Calculated properties

Within B3LYP-D4/C-PCM, the intermediate in the aqueous cleavage of the Ga-O bond of Ga(OH)2(H2O)-OIn(OH)2(H2O) (a cluster model of an oxide of In, Ga, Zn or Sn, such as IGZO or ITO) by HF with H3O⁺ (3 further explicit waters, etchant at 1 mol/L, its parts already together, a path on which the metal first binds the new group; at this point: with the bond whole and a new group other than water on the metal) is found to have an interatomic distance r(Ga-O) for the bond to the departing group of 1.885 Å, a new Ga–F bond length of 1.820 Å and a ∠(new bond, bond to LG) of 109 deg.
the first transition state in the aqueous cleavage of the Ga-O bond of Ga(OH)2(H2O)-OSi(OH)3 (a cluster model of a silicate of Ga) by H2O2 (keeping its O-O bond) (3 further explicit waters, etchant at 1 mol/L, a path on which the metal first binds the new group; at this point: Ga-O forms) was studied in B3LYP-D4/C-PCM, where its interatomic distance r(Ga-O) for the bond to the departing group equals 1.857 Å, its absolute value of the imaginary frequency equals 57 cm^-1, its d(Ga–O) of the forming bond equals 2.847 Å and its ∠(forming bond, bond to LG) equals 76 deg.